Calculated properties

When AmICl (Pnma) is calculated with r²SCAN+rVV10, the Am atomic magnetic moment μ(Am) is 6.61 μB.

We ran r²SCAN shifted to the HSE06 gap on RuAg₃Br₂F₆ (C2/m) and found that its long-wavelength limit of the optical refractive index n_∞ is 2.37, its electronic part of the relative permittivity (ε_el) is 5.61, its refractive index at 589 nm is 1.80, its long-wavelength Δn is 0.422, its Δn at 589 nm is 0.574 and its lowest photon energy with direct absorption coefficient α_dir ≥ 1 μm⁻¹ is 1.04 eV.

When TlFeBr3 (Pnma) is calculated with HSE06, the max. abs. magnetic moment per Fe atom (within atomic spheres) is 3.61 μB.

We ran r2SCAN on Pb₄La₃Li₂ (C2/m) and found that its lanthanum 5d occupation number per atom is 2.1, its La 5d-band center vs. E_F (occupied states) is -1.72 eV, its lanthanum 4f occupation number per atom is 0.1, its La 4f-band center vs. E_F (occupied states) is -1.20 eV, its lead 6s occupation number per atom is 1.5 and its Pb 6s-band center vs. E_F (occupied states) is -8.52 eV.

We ran r²SCAN+rVV10 on Bi₂Sn₃In₄ (C2/m) and found that its calculated electronic band gap E_g with SOC included is 0.00 eV.

We ran HSE06 on HgBi₄SeS₆ (C2/m) and found that its calculated VBM–CBM gap is 1.49 eV.

When Pd₆La₂Si (P3̄m1) is calculated with r2SCAN, the plasma frequency ω_p is 3.67 eV, the root-mean-square Fermi velocity is 4.04 ×10⁵ m/s, the λ × ρ_0 is 17.2 ×10⁻¹⁶ Ω m², the lowest free-carrier plasma energy is 2.86 eV, the largest principal value of ω_p is 4.91 eV and the product of bulk resistivity and mean free path (ρ_0λ) along the optimal axis is 10.2 ×10⁻¹⁶ Ω m².

We ran r2SCAN on La3Rh2PdIn3 (P-62m) and found that its width of the hyperbolic frequency range is 0.00 eV and its average interband ε₂ between 800 and 2500 nm is 35.